With WC, we obtain for the point defect Nb_Mg in rocksalt magnesium selenide in Fm-3m, #225 (on 1 of 16 sublattice sites) a total spin magnetic moment of the cell of 3 Bohr magnetons and a maximum local spin moment of 1.792 Bohr magnetons.